Compound, Space group, Functional, Room-temperature resistivity [μΩ·cm]
tetragonal TcTiSi₄, "P4/mmm, no. 123", r2SCAN, 23.6
rhombohedral Ti₃B₄C, "R3̄m, no. 166", r2SCAN, 6.7
SrCaNi2P2, P63/mmc, PBEsol, 17.7
hexagonal SnZnK₅Rb₂, "P6̄m2, no. 187", r2SCAN, 8.2
hexagonal Ti₄MgC₂S, "P6̄m2, no. 187", r2SCAN, 20.6
rhombohedral AlBe₃MgLi, "R3m, no. 160", r2SCAN, 7.5
hexagonal BePt₃Li₃B, "P6̄, no. 174", r2SCAN, 21.2
tetragonal Ir₂LaSi₂, "I4/mmm, no. 139", r2SCAN, 15.7
hexagonal Ga₂La, "P6/mmm, no. 191", r2SCAN, 53.5
cubic Ti₄ON₃, "Pm3̄m, no. 221", PBEsol, 23.0
trigonal Ag₂PdMg₂Ca, "P3̄m1, no. 164", r2SCAN, 14.0
orthorhombic IrLi₄Ge, "Immm, no. 71", r2SCAN, 15.2
cubic CdSc₃O, "Pm3̄m, no. 221", r2SCAN, 23.6
tetragonal ZnCdPd₂, "P4/mmm, no. 123", PBEsol, 3.4
tetragonal HgRuBaGe, "P4/nmm, no. 129", r2SCAN, 60.7
cubic GaRuMgLi, "F4̄3m, no. 216", PBEsol, 9.2
hexagonal Zr₂B₂S, "P6̄m2, no. 187", PBEsol, 14.1
tetragonal ZrAs₂, "P4/nmm, no. 129", PBEsol, 21.3
hexagonal Cu₂Ba₂K₃, "P6̄m2, no. 187", r2SCAN, 19.4
tetragonal CuScGe, "P4/nmm, no. 129", PBEsol, 20.5
tetragonal NiSrN, "P4₂/mmc, no. 131", r2SCAN, 4.9
tetragonal Ag₇Mg, "I4/mmm, no. 139", PBEsol, 2.9
tetragonal AuCs₂, "I4/mmm, no. 139", r2SCAN, 43.7
cubic In₃Rh₄Sc, "Im3̄m, no. 229", r2SCAN, 17.0